The 99Ru Mössbauer effect in Ba$_{2}$RuIrGe$_{2}$ (No. 115) was studied in r2SCAN+rVV10, where its isomer shift against Ru metal (Ru) equals -0.48 mm/s, its quadrupole coupling (Ru) equals 0.21 mm/s, its field gradient Vzz (Ru) equals 2.68 ×10²¹ V/m² and its field gradient's asymmetry (Ru) equals 0.00. Within r2SCAN, the 99Ru Mössbauer effect in RhRuSe$_{4}$ (No. 14) is found to have an isomer shift against Ru metal (Ru) of -0.54 mm/s, a quadrupole coupling (Ru) of -0.35 mm/s, a field gradient Vzz (Ru) of -4.54 ×10²¹ V/m² and a field gradient's asymmetry (Ru) of 0.22. The 99Ru Mössbauer spectrum of La2RuCu (Amm2) was studied in r2SCAN, where its isomer shift against Ru metal (Ru) equals 0.04 mm/s, its quadrupole coupling (Ru) equals -0.35 mm/s, its field gradient Vzz (Ru) equals -4.49 ×10²¹ V/m² and its field gradient's asymmetry (Ru) equals 0.33. Within r2SCAN, the 99Ru Mössbauer effect in La$_{4}$RuZn (No. 15) is found to have an isomer shift against Ru metal (Ru) of 0.22 mm/s, a quadrupole coupling (Ru) of -1.75 mm/s, a field gradient Vzz (Ru) of -22.5 ×10²¹ V/m² and a field gradient's asymmetry (Ru) of 0.34. The 99Ru Mössbauer spectrum of Y2Ru2In (Immm) was studied in r2SCAN, where its isomer shift against Ru metal (Ru) equals 0.05 mm/s, its quadrupole coupling (Ru) equals 0.08 mm/s, its field gradient Vzz (Ru) equals 0.99 ×10²¹ V/m² and its field gradient's asymmetry (Ru) equals 0.79. The 99Ru Mössbauer effect in Nb$_{2}$RuAl$_{3}$ (No. 194) was studied in r2SCAN, where its isomer shift against Ru metal (Ru) equals -0.12 mm/s, its quadrupole coupling (Ru) equals 0.05 mm/s, its field gradient Vzz (Ru) equals 0.64 ×10²¹ V/m² and its field gradient's asymmetry (Ru) equals 0.00. Within r2SCAN, the 99Ru Mössbauer effect in Zr$_{4}$RuBi$_{2}$ (No. 140) is found to have an isomer shift against Ru metal (Ru) of 0.28 mm/s, a quadrupole coupling (Ru) of -0.17 mm/s, a field gradient Vzz (Ru) of -2.18 ×10²¹ V/m² and a field gradient's asymmetry (Ru) of 0.00. Within r2SCAN, the 99Ru Mössbauer spectrum of TiRuPdAl (P4mm) is found to have an isomer shift against Ru metal (Ru) of -0.22 mm/s, a quadrupole coupling (Ru) of -0.17 mm/s, a field gradient Vzz (Ru) of -2.14 ×10²¹ V/m² and a field gradient's asymmetry (Ru) of 0.00. The 99Ru Mössbauer spectrum of SrRuGa6 (P4/mmm) was studied in r2SCAN, where its isomer shift against Ru metal (Ru) equals -0.33 mm/s, its quadrupole coupling (Ru) equals 0.09 mm/s, its field gradient Vzz (Ru) equals 1.14 ×10²¹ V/m² and its field gradient's asymmetry (Ru) equals 0.00. Within r2SCAN, the 99Ru Mössbauer effect in La$_{3}$RuAu (No. 62) is found to have an isomer shift against Ru metal (Ru) of 0.34 mm/s, a quadrupole coupling (Ru) of -0.63 mm/s, a field gradient Vzz (Ru) of -8.18 ×10²¹ V/m² and a field gradient's asymmetry (Ru) of 0.71. Within r2SCAN, the 99Ru Mössbauer spectrum of V4ReRu (P4/mmm) is found to have an isomer shift against Ru metal (Ru) of 0.13 mm/s, a quadrupole coupling (Ru) of -0.26 mm/s, a field gradient Vzz (Ru) of -3.38 ×10²¹ V/m² and a field gradient's asymmetry (Ru) of 0.00. The 99Ru Mössbauer effect in Ru$_{2}$Ga$_{13}$ (No. 2) was studied in r2SCAN, where its isomer shift against Ru metal (Ru) equals -0.51 mm/s, its quadrupole coupling (Ru) equals -0.17 mm/s, its field gradient Vzz (Ru) equals -2.17 ×10²¹ V/m² and its field gradient's asymmetry (Ru) equals 0.38. Within r2SCAN, the 99Ru Mössbauer effect in CaRu$_{2}$Ga$_{3}$ (No. 191) is found to have an isomer shift against Ru metal (Ru) of -0.53 mm/s, a quadrupole coupling (Ru) of -0.11 mm/s, a field gradient Vzz (Ru) of -1.37 ×10²¹ V/m² and a field gradient's asymmetry (Ru) of 0.00. The 99Ru Mössbauer spectrum of YbRu2Ge2 (I4/mmm) was studied in r2SCAN, where its isomer shift against Ru metal (Ru) equals -0.46 mm/s, its quadrupole coupling (Ru) equals 0.46 mm/s, its field gradient Vzz (Ru) equals 5.97 ×10²¹ V/m² and its field gradient's asymmetry (Ru) equals 0.03. The 99Ru Mössbauer spectrum of Ti2FeRu2Rh3B2 (Pbam) was studied in r2SCAN, where its isomer shift against Ru metal (Ru) equals -0.16 mm/s, its quadrupole coupling (Ru) equals 0.16 mm/s, its field gradient Vzz (Ru) equals 2.07 ×10²¹ V/m² and its field gradient's asymmetry (Ru) equals 0.58. Within r2SCAN, the 99Ru Mössbauer effect in NbRuAs (No. 62) is found to have an isomer shift against Ru metal (Ru) of -0.50 mm/s, a quadrupole coupling (Ru) of -0.09 mm/s, a field gradient Vzz (Ru) of -1.16 ×10²¹ V/m² and a field gradient's asymmetry (Ru) of 0.39. Within r2SCAN, the 99Ru Mössbauer spectrum of LaScRu (P4/nmm) is found to have an isomer shift against Ru metal (Ru) of 0.13 mm/s, a quadrupole coupling (Ru) of 1.21 mm/s, a field gradient Vzz (Ru) of 15.6 ×10²¹ V/m² and a field gradient's asymmetry (Ru) of 0.00. Within r2SCAN, the 99Ru Mössbauer effect in VRu$_{2}$Rh (No. 123) is found to have an isomer shift against Ru metal (Ru) of 0.06 mm/s, a quadrupole coupling (Ru) of -0.08 mm/s, a field gradient Vzz (Ru) of -1.08 ×10²¹ V/m² and a field gradient's asymmetry (Ru) of 0.77. The 99Ru Mössbauer effect in FeRuIr$_{3}$ (No. 12) was studied in r2SCAN, where its isomer shift against Ru metal (Ru) equals -0.14 mm/s, its quadrupole coupling (Ru) equals 0.08 mm/s, its field gradient Vzz (Ru) equals 1.04 ×10²¹ V/m² and its field gradient's asymmetry (Ru) equals 0.08. The 99Ru Mössbauer effect in TmRuGa$_{3}$ (No. 221) was studied in r2SCAN, where its isomer shift against Ru metal (Ru) equals -0.40 mm/s, its quadrupole coupling (Ru) equals 0.22 mm/s, its field gradient Vzz (Ru) equals 2.84 ×10²¹ V/m² and its field gradient's asymmetry (Ru) equals 0.00. The 99Ru Mössbauer effect in Ba$_{2}$PrRuO$_{6}$ (No. 12) was studied in r2SCAN, where its isomer shift against Ru metal (Ru) equals 0.09 mm/s, its quadrupole coupling (Ru) equals 0.02 mm/s, its field gradient Vzz (Ru) equals 0.32 ×10²¹ V/m² and its field gradient's asymmetry (Ru) equals 0.15. Within r2SCAN, the 99Ru Mössbauer effect in Ta$_{6}$RuRh (No. 139) is found to have an isomer shift against Ru metal (Ru) of 0.04 mm/s, a quadrupole coupling (Ru) of -0.98 mm/s, a field gradient Vzz (Ru) of -12.6 ×10²¹ V/m² and a field gradient's asymmetry (Ru) of 0.00. The 99Ru Mössbauer parameters of strontium ruthenium fluoride SrRuF₆ (P1̄) was studied in r2SCAN, where its isomer shift against Ru metal (Ru) equals -0.31 mm/s, its quadrupole coupling (Ru) equals 1.73 mm/s, its field gradient Vzz (Ru) equals 22.3 ×10²¹ V/m² and its field gradient's asymmetry (Ru) equals 0.05. Within r2SCAN, the 99Ru Mössbauer effect in MnFe$_{2}$Ru (No. 216) is found to have an isomer shift against Ru metal (Ru) of 0.01 mm/s, a quadrupole coupling (Ru) of 0.24 mm/s, a field gradient Vzz (Ru) of 3.05 ×10²¹ V/m² and a field gradient's asymmetry (Ru) of 0.00.